First-principles data

MoWMn2Co4P4 in Pm by PBEsol → W–neighbour distance averaged over the 13 closest atoms 2.651 Å, Mo–neighbour distance averaged over the 13 closest atoms 2.652 Å